Calculated properties

formula, space group, case, theory, result
cubic AlAuZr, "F-43m, No. 216", -, MACE-MPA-0 (machine-learned potential), incompressibility 105 GPa
trigonal Ni2Co3Fe, "P3m1, No. 156", "(11-20) slab, 3.7 Å film", DFT-r2SCAN, surface energy 2.47 J m-2